DFT results

Compound & Case & Method & Remark & Hf 4f7/2 binding energy shift relative to the substrate peak [eV] & Initial-state contribution to the Hf 4f7/2 core-level shift relative to the substrate peak [eV] & Screening component of the substrate-referenced hafnium 4f7/2 binding-energy shift [eV] \\
\hline
OH-terminated m-HfO$_{2}$($\bar{1}$11) (terminal OH: 2.3 nm⁻², bridging OH: 2.3 nm⁻²) & surface Hf atom (bonded to 6 O and H, and to C of the adsorbate; 1.6 Å below the adsorbate-free surface's top heavy atom) beside intact adsorbed HfCp2Me2, coverage 0.76 per nm² & r2SCAN ΔSCF on r2SCAN+rVV10 geometries & its lab check passed, but had no case like this; less sure for a transition metal in a compound & 0.17 & 0.20 & -0.03 \\